Calculated properties

## MgHfAs2 in R-3m, (10-10) surface, 6.6 Å film
hybrid DFT (HSE06) results
calculated energy band gap: 0.0 eV

## Ti$_2$Cu$_3$Al in P6$_3$/mmc, neutral Ti vacancy, supercell of 36 atoms
SOGGA results
DOS within ~0.4 eV of E$_F$: 0.901 states/eV per atom
spin polarization near E$_F$: 15.49 %
net spin magnetisation per cell: 12.96 μ_B
largest on-site spin moment: 0.866 μ_B

## Ba$_3$SrNb$_2$O$_9$ in P$\bar{3}$m1, C dopant on an O site (6-fold site), 1 in every 18 substituted
PBE0 results
calculated widest gap in the density of states around E$_F$: 2.203 eV
calculated energy gap between occupied and unoccupied states: 2.203 eV
net spin magnetisation per cell: 2 μ_B
largest on-site spin moment: 0.752 μ_B

## Sc$_3$RhIn$_3$Sn$_2$ (10$\bar{1}$0) surface in P$\bar{6}$2m, d$_{slab}$ = 6.3 Å
DFT (r2SCAN) results
surface energy: 0.9 J/m²

## PuRuB$_4$ in Cmmm, Hf dopant on a Pu site, 1 in every 4 substituted
hybrid DFT (HSE06) results
remark: not the ground state
DOS within ~0.4 eV of E$_F$: 0.140 states/eV per atom
spin polarization near E$_F$: -11.71 %
net spin magnetisation per cell: 14.67 μ_B
largest on-site spin moment: 4.347 μ_B

## PtSbSe (001) surface in P2$_1$3, d$_{slab}$ = 6.3 Å
DFT (r2SCAN) results
DOS within ~0.2 eV of E$_F$: 0.688 states/eV per atom

## SrCuGe (110) surface in I4$_1$md, d$_{slab}$ = 7.6 Å
HSEsol results
work function: 3.4 eV

## Rh$_3$Sn$_4$ in R$\bar{3}$m
hybrid DFT (HSE06) results
DOS within ~0.2 eV of E$_F$: 0.342 states/eV per atom

## Rb$_2$KOCl (110) surface in Cmcm, d$_{slab}$ = 7.9 Å
DFT (PBEsol) results
surface energy: 0.2 J/m²

## YCo$_3$Ga$_2$ in P6/mmm
DFT (r2SCAN) results
DOS within ~0.4 eV of E$_F$: 0.667 states/eV per atom
spin polarization near E$_F$: -34.23 %
largest on-site spin moment: 1.778 μ_B

## Mg$_2$Y$_2$Rh$_4$SnSi$_3$ in Cm
DFT (PBEsol) results
DOS within ~0.4 eV of E$_F$: 0.459 states/eV per atom
mixing energy relative to MgYRh$_2$Sn$_2$ and MgYRh$_2$Si$_2$ in the P$\bar{3}$m1 structure: 4.656 meV per atom

## CaBi in P4/mmm, neutral C interstitial defect, 32-atom simulation cell, Bi-rich chemical potentials
DFT (PBEsol) results
formation energy: 2.6 eV

## In$_3$PAsSb in Pmm2, neutral Sb antisite on the As site (site 1 of 2), vs. pure elements, 24 atoms/cell
TM results
formation energy: 0.4 eV

## YPtAl (010) surface in Pnma, d$_{slab}$ = 6.6 Å
DFT (r2SCAN) results
work function: 4.0 eV

## β-Ta$_2$N, P dopant on a N site (site 2 of 2), 1 in every 9 substituted
DFT (LDA) results
DOS within ~0.4 eV of E$_F$: 0.408 states/eV per atom

## TaPtSi in Pnma
optPBE-vdW results
DOS within ~0.4 eV of E$_F$: 0.517 states/eV per atom